{"compound": "low-density amorphous structure of InGaZnO4 at 5.24 grams per cubic centimetre", "system": "Zn atom (bonded to 4 O; 3.83 Å from the defect) at an O vacancy holding one H (charge -1; as H on metal; the missing O was bonded to 1 Ga and 2 Zn; nearest metals Zn at 1.6 Å, Ga at 1.7 Å, Zn at 2.1 Å, Zn at 2.8 Å and Zn at 3.7 Å)", "method": "r2SCAN", "remark": "such values missed their lab check; a learned potential made the glass; it may ionize in a larger cell; metals trap two of the electrons, and in HSE06 such forms are almost never as stable as charge +1", "C_Q (e²qQ/h) of ⁶⁷Zn [MHz]": 21.5, "η_Q": 0.28}
{"compound": "amorphous 1:1:2 indium-gallium-zinc oxide", "system": "Zn atom (bonded to 4 O; 3.78 Å from the defect) at an O vacancy holding one H (charge -1; as H on metal; the missing O was bonded to 1 In, 1 Ga and 2 Zn; nearest metals In at 1.7 Å, In at 2.1 Å, Zn at 2.2 Å, Ga at 2.7 Å and Zn at 3.2 Å)", "method": "HSE06 on r2SCAN geometries", "remark": "such values missed their lab check; a learned potential made the glass; metals trap two of the electrons, and in HSE06 such forms are almost never as stable as charge +1; includes a lasting rearrangement of the glass", "C_Q (e²qQ/h) of ⁶⁷Zn [MHz]": -25.5}
{"compound": "amorphous 3:1:2 indium-gallium-zinc oxide", "system": "Zn atom (bonded to 5 O; 3.94 Å from the defect) at an O vacancy (charge 0; the missing O was bonded to 2 In and 1 Ga; nearest metals In at 1.5 Å, In at 1.6 Å, Ga at 2.9 Å, Ga at 3.1 Å and In at 3.4 Å)", "method": "r2SCAN", "remark": "such values missed their lab check; a learned potential made the glass; it may ionize in a larger cell; includes a lasting rearrangement of the glass", "C_Q (e²qQ/h) of ⁶⁷Zn [MHz]": 26.9, "η_Q": 0.69}
{"compound": "amorphous In-Ga-Zn oxide (In:Ga:Zn = 5:1:3)", "system": "Zn atom (bonded to 4 O at 1.92 to 1.99 Å), defect-free, quenched sample 4", "method": "LAK on r2SCAN geometries", "remark": "such values missed their lab check; a learned potential made the glass", "C_Q (e²qQ/h) of ⁶⁷Zn [MHz]": 17.1}